Formula & Symmetry & Case & Functional & Remark & CBM effective mass [m₀] \\
\hline
monoclinic Ti₃SiO₈ & P2/m & under biaxial strain of -2.4% in the (001) plane & DFT-PBEsol & doubtful & 0.99 \\
SnGeSe2 & Pmn21 & +1.6% biaxial strain in the (010) plane & WC & - & 0.30 \\
CdSn3O4 & P4mm & - & DFT (LDA) & - & 0.92 \\
monoclinic ordered Sc₀.₅Al₀.₅N & C2/m & under biaxial strain of -0.8% in the (010) plane & DFT-PBE & - & 0.35 \\
LiGaMo2O8 & P-1 & -3.6% biaxial strain in the (010) plane, other dimensions held & DFT-PBEsol & - & 3.87 \\
rhombohedral bismuth ferrite & R3c & under biaxial strain of +1.2% in the (0001) plane & DFT-PBEsol & doubtful & 4.21 \\
rhombohedral CrAuS₂ & R3̄m & - & DFT-PBEsol & doubtful & 0.62 \\
SD-Li₂PNO₂ & - & under biaxial strain of +1% in the (010) plane & DFT-r2SCAN & - & 0.58 \\
CdSnO3 & C2/m & -2% biaxial strain in the (001) plane & DFT-PBE & - & 0.17 \\
tetragonal TiSnPb₂O₆ & P4/mmm & - & DFT-PBEsol & doubtful & 0.71 \\
rhombohedral Ca₂PI & R3̄m & - & PBE+D3(BJ) & - & 0.43 \\
Ga4Al4P7As & P3m1 & +0.5% uniaxial strain along [0001] & PBE+D3(BJ) & - & 0.31 \\
TiSiC2 & P63mc & - & SCAN & - & 0.68 \\
W3MoS7Se & P3m1 & -0.5% uniaxial strain along [1-100] & PBE+D3(BJ) & doubtful & 0.58 \\
orthorhombic Sn₂ZrBa₃O₉ & Cmmm & under biaxial strain of -2.25% in the (001) plane & DFT-PBE & - & 0.31 \\
tetragonal gallium phosphate & I4̄ & - & DFT-PBEsol & - & 0.57 \\